DFT results

Calculations on a Ti atom (in C6H18N3Ti; bonded to 3 N, and to Ge of the surface) of the adsorbed product of the step Ge-H* + Ti(NMe2)4 → Ge-Ti(NMe2)3* + HNMe2 on H-terminated Ge(100)-(2×1) (one H per dimer atom) (surface concentration Γ = 0.78 nm⁻²) with r²SCAN ΔSCF on r²SCAN+rVV10 geometries (remark: not checked against measurements; the product may have lower forms; less sure for a transition metal in a compound) yield an initial-state part of the Ti 2p3/2 shift (relative to Ti bonded to 4 N in gaseous Ti(NMe2)4) of 1.23 eV.